Simulation summary

compound; space group; theory; result
triclinic UTe2Br2; P-1, No. 2; r²SCAN+rVV10; "electron mass within layers 16 m_e; electron density of states mass 8.0 m_e; effective density of conduction states at 300 K 5.7e+20 per cm³; distance to the next conduction band of its spin 0.00 eV; hole mass 3.5 m_e; hole mass within layers 7.3 m_e"
LiICl6; C2/m; r²SCAN+rVV10; "electron mass within layers 0.84 m_e; electron density of states mass 2.7 m_e; effective density of conduction states at 300 K 1.1e+20 per cm³; distance to the next conduction band 0.51 eV; hole mass 2.3 m_e; hole mass within layers 1.8 m_e"
LiCrP2S6; C2/c; r²SCAN+rVV10; "electron mass within layers 6.5 m_e; electron density of states mass 5.7 m_e; effective density of conduction states at 300 K 3.4e+20 per cm³; distance to the next conduction band of its spin 0.00 eV; hole mass 4.8 m_e; hole mass within layers 5.0 m_e"
C13H11CoNO6; P-1; r²SCAN+rVV10; "electron mass within layers 18 m_e; electron density of states mass 11 m_e; effective density of conduction states at 300 K 9e+20 per cm³; distance to the next conduction band of its spin 0.01 eV; distance to the conduction bottom of the other spin 0.27 eV; hole density of states mass 11 m_e"
monoclinic C5H6NO7V3; P2_1, No. 4; r²SCAN+rVV10; "electron mass within layers 35 m_e; electron density of states mass 18 m_e; effective density of conduction states at 300 K 2e+21 per cm³; distance to the next conduction band of its spin 0.00 eV; hole mass within layers 38 m_e; hole density of states mass 12 m_e"
monoclinic zirconium pentatelluride; Cm, No. 8; r²SCAN+rVV10; "electron mass within layers 0.13 m_e; electron density of states mass 0.26 m_e; effective density of conduction states at 300 K 3.3e+18 per cm³; distance to the next conduction band 0.42 eV; hole mass 0.35 m_e; hole mass within layers 0.23 m_e"
monoclinic chromyl fluoride; P2_1/c, No. 14; r²SCAN+rVV10; "electron mass within layers 8.4 m_e; electron density of states mass 14 m_e; effective density of conduction states at 300 K 1.3e+21 per cm³; distance to the next conduction band 0.00 eV; hole mass 20 m_e; hole mass within layers 19 m_e"
CeTeI; Pmmn; r²SCAN+rVV10; "electron mass within layers 14 m_e; electron density of states mass 17 m_e; effective density of conduction states at 300 K 1.8e+21 per cm³; distance to the next conduction band of its spin 0.00 eV; hole density of states mass 32 m_e; effective density of valence states at 300 K 4.5e+21 per cm³"
monoclinic yttrium neptunium bromide (YNpBr6); C2, No. 5; r²SCAN+rVV10; "electron mass within layers 19 m_e; electron density of states mass 11 m_e; effective density of conduction states at 300 K 8.9e+20 per cm³; distance to the next conduction band of its spin 0.00 eV; distance to the conduction bottom of the other spin 0.55 eV; hole mass 20 m_e"
triclinic LiHI3; P-1, No. 2; r²SCAN+rVV10; "electron mass within layers 2.7 m_e; electron density of states mass 3.5 m_e; effective density of conduction states at 300 K 1.6e+20 per cm³; distance to the next conduction band 2.06 eV; hole mass 1.4 m_e; hole mass within layers 1.1 m_e"
AlGeI; Cmcm; r²SCAN+rVV10; "electron mass within layers 0.22 m_e; electron density of states mass 0.72 m_e; effective density of conduction states at 300 K 1.5e+19 per cm³; distance to the next conduction band 0.42 eV; hole mass 0.34 m_e; hole mass within layers 0.24 m_e"
monoclinic SiSb; C2/m, No. 12; r²SCAN+rVV10; "electron mass within layers 0.28 m_e; electron density of states mass 0.59 m_e; effective density of conduction states at 300 K 1.1e+19 per cm³; distance to the next conduction band 0.43 eV; hole mass 0.44 m_e; hole mass within layers 0.53 m_e"
monoclinic ordered Hf0.5Ti0.5S2; C2/m, No. 12; r²SCAN+rVV10; "electron mass within layers 0.56 m_e; electron density of states mass 1.2 m_e; effective density of conduction states at 300 K 3.2e+19 per cm³; distance to the next conduction band 0.21 eV; hole mass 0.66 m_e; hole mass within layers 1.8 m_e"
orthorhombic gold tin sulfide (Au2SnS3); Cmc2_1, No. 36; r²SCAN+rVV10; "electron mass within layers 0.44 m_e; electron density of states mass 0.93 m_e; effective density of conduction states at 300 K 2.3e+19 per cm³; distance to the next conduction band 0.21 eV; hole mass 0.87 m_e; hole mass within layers 0.86 m_e"
monoclinic C3H8O6P2Zn; P2_1/c, No. 14; r²SCAN+rVV10; "electron mass within layers 0.99 m_e; electron density of states mass 0.83 m_e; effective density of conduction states at 300 K 1.9e+19 per cm³; distance to the next conduction band 0.00 eV; hole mass 2.4 m_e; hole mass within layers 1.6 m_e"
monoclinic zirconium tin bromide (ZrSnBr6); C2/m, No. 12; r²SCAN+rVV10; "electron mass within layers 1.0 m_e; electron density of states mass 3.1 m_e; effective density of conduction states at 300 K 1.4e+20 per cm³; distance to the next conduction band 0.13 eV; hole mass 0.47 m_e; hole mass within layers 0.32 m_e"